First-principles data

Task: estimate the HSE06 on r2SCAN+rVV10 geometries result for Ti-doped rocksalt ZnO with Ti on 4.17% of cation sites and charge-compensating cation vacancies on 4.17% (stress-free, one quasi-random Zn44Ti2O48 cell) (remark: not checked against measurements).
Answer: highest filled level relative to the wurtzite phase's (aligned at the anions) -0.10 eV and lowest empty level relative to the wurtzite phase's (aligned at the anions) 0.31 eV

Task: estimate the HSE06 on r2SCAN+rVV10 geometries result for rock salt Al0.67Sc0.33N with C on 2.08% of the anion sites and O on 2.08% of the anion sites (stress-free, one quasi-random Al32Sc16CN46O cell) (remark: not checked against measurements).
Answer: highest filled level relative to the wurtzite phase's (aligned at the anions) 0.50 eV and lowest empty level relative to the wurtzite phase's (aligned at the anions) -0.83 eV

Task: estimate the HSE06 on r2SCAN+rVV10 geometries result for zinc blende AlN with Sr on 12.5% of the cation sites and Hf on 12.5% of the cation sites (stress-free, one quasi-random Al36Sr6Hf6N48 cell) (remark: not checked against measurements).
Answer: highest filled level relative to the wurtzite phase's (aligned at the anions) -0.35 eV and lowest empty level relative to the wurtzite phase's (aligned at the anions) -0.21 eV

Task: estimate the HSE06 on r2SCAN+rVV10 geometries result for layered hexagonal phase of ZnO with aluminum on 4.17% of the cation sites and a compensating cation-vacancy concentration of 2.08% of those sites, constrained to stay flat (stress-free, one quasi-random Zn45Al2O48 cell) (remark: not checked against measurements).
Answer: highest filled level relative to the wurtzite phase's (aligned at the anions) -0.37 eV and lowest empty level relative to the wurtzite phase's (aligned at the anions) 0.04 eV